2H-molybdenum ditelluride [#194], cadmium dopant on a molybdenum site (Cd_Mo) by HSE06 (remark: this charge state isn't settled) → distance from the Cd atom to its nearest neighbour, Te (charge -2) 2.85 Å, displacement of the Cd atom from the lattice site (charge -2) 0.20 Å, distance from the Cd atom to its nearest neighbour, Te (charge -3) 2.85 Å, displacement of the Cd atom from the lattice site (charge -3) 0.17 Å